Calculated properties

Crystal & System & Functional & Remark & Activation energy from the adsorbed reactant [eV] & Activation barrier for the back reaction starting from separately adsorbed products [eV] \\
\hline
HCOOH* → COOH* + H* on Ir(211) precovered with 9.1 CO/nm² & supercell area of 1.09 nm² & r²SCAN+rVV10//rev-vdW-DF2 & the same calculation in rev-vdW-DF2 missed its lab check on clean surfaces' barriers & 0.74 & 1.29 \\